DFT results

compound, symmetry, case, theory, cell volume per atom [Å^3/atom]
Ge2SiN4, Cc, uniaxial [010] strain of -3%, PBEsol, 11
GaAlO3, Cc, -, BLYP, 14
SrPbSn2O6, P4/mmm, -, LDA, 13
Ga2AlInO6, R3, -, PET-MAD-S 1.6 (machine-learned potential), 10